DFT results

Task: estimate the PET-OMAD-S (machine-learned potential) result for PbSi9 (Imm2).
Answer: lowest optical phonon at the zone centre (negative if imaginary) 52.21 cm⁻¹, mean lattice thermal conductivity at 300 K 20.15 W/(m K) and mean lattice thermal conductivity at 300 K with a single isotope of each element 20.61 W/(m K)

Task: estimate the DFT (PBEsol) result for orthorhombic Bi1 In2 S6 Sb1 (Pmn2₁, no. 31) (biaxially strained by +1.5% in the (100) plane).
Answer: lowest optical phonon at the zone centre (negative if imaginary) 20.43 cm⁻¹

Q: What does DFT (r2SCAN) give for rhombohedral Cl6 Na1 Rb1 Sn2 (R3, no. 146) (same cell size and shape as KNaSn₂Cl₆)?
A: The lowest optical phonon at the zone centre (negative if imaginary) is 42.95 cm⁻¹, the mean electronic relative permittivity is 3.127, the long-wavelength refractive index (mean over directions) is 1.768 and the birefringence (extraordinary less ordinary index) is -0.025.

Q: What does PET-OMat-S (machine-learned potential) give for orthorhombic Re1 Ti2 V9 (Cmmm, no. 65) (biaxially strained by +3% in the (010) plane)?
A: The lowest optical phonon at the zone centre (negative if imaginary) is 121.9 cm⁻¹.

Q: What does DFT (LDA) give for tetragonal In1 Sr4 Zn1 (P4/mmm, no. 123)?
A: The lowest optical phonon at the zone centre (negative if imaginary) is 43.64 cm⁻¹.

Task: estimate the PET-OMat-S (machine-learned potential) result for tetragonal ordered W₀.₅Mo₀.₅Rh (P4/mmm, no. 123).
Answer: lowest optical phonon at the zone centre (negative if imaginary) 122.1 cm⁻¹

Task: estimate the DFT (PBEsol) result for ZnO (P63mc) (+0.5% biaxial strain in the (11-20) plane).
Answer: lowest optical phonon at the zone centre (negative if imaginary) 29.80 cm⁻¹

Task: estimate the DFT (r2SCAN) result for rhombohedral ordered Ga₀.₈Al₀.₂P (R3m, no. 160).
Answer: lowest optical phonon at the zone centre (negative if imaginary) 60.03 cm⁻¹, mean lattice thermal conductivity at 300 K 58.04 W/(m K), lattice thermal conductivity across the c axis at 300 K 65.84 W/(m K) and mean lattice thermal conductivity at 300 K with a single isotope of each element 60.74 W/(m K)

Q: What does r²SCAN+D3(BJ) give for monoclinic ordered BBr₀.₅I₂.₅ (Pm, no. 6) (P = 6 GPa)?
A: The lowest optical phonon at the zone centre (negative if imaginary) is 51.84 cm⁻¹.

Task: estimate the DFT (r2SCAN) result for tetragonal ordered LiCl₀.₅Br₀.₅ (P4̄m2, no. 115) (P = 1 GPa).
Answer: lowest optical phonon at the zone centre (negative if imaginary) 87.58 cm⁻¹, mean electronic relative permittivity 2.579, long-wavelength refractive index (mean over directions) 1.606 and birefringence (extraordinary less ordinary index) -0.001

Q: What does DFT (r2SCAN) give for cubic Nb1 Ni5 (F4̄3m, no. 216) (P = 2 GPa)?
A: The lowest optical phonon at the zone centre (negative if imaginary) is 104.1 cm⁻¹.

Task: estimate the PET-OMAD-S+D3(BJ) (machine-learned potential) result for Zn2GeSiSb4 (I-4).
Answer: lowest optical phonon at the zone centre (negative if imaginary) 50.74 cm⁻¹, mean lattice thermal conductivity at 300 K 13.94 W/(m K), lattice thermal conductivity across the c axis at 300 K 14.37 W/(m K), lattice thermal conductivity along the c axis at 300 K 13.08 W/(m K) and mean lattice thermal conductivity at 300 K with a single isotope of each element 14.30 W/(m K)

Q: What does DFT (PBEsol) give for rhombohedral Al2 In3 P4 Sb1 (R3m, no. 160) (biaxially strained by +1.5% in the (0001) plane)?
A: The lowest optical phonon at the zone centre (negative if imaginary) is 29.49 cm⁻¹.

Task: estimate the DFT (LDA) result for CdGaAsSe (R3m).
Answer: lowest optical phonon at the zone centre (negative if imaginary) 44.99 cm⁻¹

Q: What does DFT (PBEsol) give for tetragonal Pb1 Si1 Sn2 (I4̄2d, no. 122) (-2% strain applied along the [110] axis)?
A: The lowest optical phonon at the zone centre (negative if imaginary) is 27.89 cm⁻¹.

Q: What does MACE-MPA-0 (machine-learned potential) give for orthorhombic Al3 Ir2 Rh1 (Cmmm, no. 65) (under biaxial strain of +2% in the (001) plane, other dimensions fixed)?
A: The lowest optical phonon at the zone centre (negative if imaginary) is 88.07 cm⁻¹.

Q: What does hybrid DFT (HSE06) give for cubic F6 Pb1 Ti1 (Fm3̄m, no. 225) (same cell size and shape as CaTiF₆)?
A: The lowest optical phonon at the zone centre (negative if imaginary) is -127.8 cm⁻¹.

Task: estimate the hybrid DFT (HSE06) result for cubic Cu4 Mg1 Sc1 (F4̄3m, no. 216) (+2% [111] uniaxial strain, lateral dimensions fixed).
Answer: lowest optical phonon at the zone centre (negative if imaginary) 103.5 cm⁻¹

Q: What does DFT (r2SCAN) give for tetragonal Al1 Hg2 Li1 Se4 (I4̄, no. 82) (biaxially strained by +1% in the (110) plane)?
A: The lowest optical phonon at the zone centre (negative if imaginary) is 27.95 cm⁻¹.

Task: estimate the GFN1-xTB (tight binding) result for luzonite-type In₀.₂₅Ga₀.₇₅As.
Answer: lowest optical phonon at the zone centre (negative if imaginary) 41.58 cm⁻¹

Q: What does DFT (r2SCAN) give for InGaO₃ II (-2.25% [112̄0] uniaxial strain, lateral dimensions fixed)?
A: The lowest optical phonon at the zone centre (negative if imaginary) is 85.94 cm⁻¹, the mean electronic relative permittivity is 4.028 and the long-wavelength refractive index (mean over directions) is 2.007.

Task: estimate the rVV10 result for WF3 (C2/m).
Answer: lowest optical phonon at the zone centre (negative if imaginary) 174.7 cm⁻¹

Task: estimate the DFT (PBEsol) result for NaAlSe2 (C2) (+1.2% uniaxial strain along [010]).
Answer: lowest optical phonon at the zone centre (negative if imaginary) 49.07 cm⁻¹, mean electronic relative permittivity 3.013 and long-wavelength refractive index (mean over directions) 1.736

Task: estimate the hybrid DFT (HSE06) result for rhombohedral Cr1 F6 Zn1 (R3̄, no. 148) (+1.2% strain applied along the [0001] axis).
Answer: lowest optical phonon at the zone centre (negative if imaginary) 92.48 cm⁻¹

Task: estimate the PET-OMat-S (machine-learned potential) result for tetragonal Nb1 Pt1 (P4/mmm, no. 123) (same cell size and shape as NbRh).
Answer: lowest optical phonon at the zone centre (negative if imaginary) 155.8 cm⁻¹

Task: estimate the PET-OMat-S (machine-learned potential) result for NbNiCuIn (F-43m).
Answer: lowest optical phonon at the zone centre (negative if imaginary) 139.0 cm⁻¹

Task: estimate the PET-OMat-S (machine-learned potential) result for monoclinic Cu4 Ge1 Si1 Te6 (Cm, no. 8).
Answer: lowest optical phonon at the zone centre (negative if imaginary) 37.22 cm⁻¹

Q: What does rev-vdW-DF2 give for monoclinic In1 Pt2 Si2 (C2/m, no. 12)?
A: The lowest optical phonon at the zone centre (negative if imaginary) is 63.88 cm⁻¹.

Task: estimate the SevenNet-l3i5 (machine-learned potential) result for orthorhombic Hf2 Mo1 N1 (Immm, no. 71).
Answer: lowest optical phonon at the zone centre (negative if imaginary) 114.6 cm⁻¹

Q: What does DFT (PBEsol) give for cubic Cd1 N1 Y3 (Pm3̄m, no. 221)?
A: The lowest optical phonon at the zone centre (negative if imaginary) is 101.1 cm⁻¹.

Q: What does DFT (r2SCAN) give for InAu2Bi (Pm) (remark: doubtful: it relaxed to a cell whose proportions differ from the given one's by over 8%)?
A: The lowest optical phonon at the zone centre (negative if imaginary) is 36.06 cm⁻¹.

Task: estimate the DFT (r2SCAN) result for YNbO4 (P2/c) (-2.4% uniaxial strain along [100]).
Answer: lowest optical phonon at the zone centre (negative if imaginary) 131.7 cm⁻¹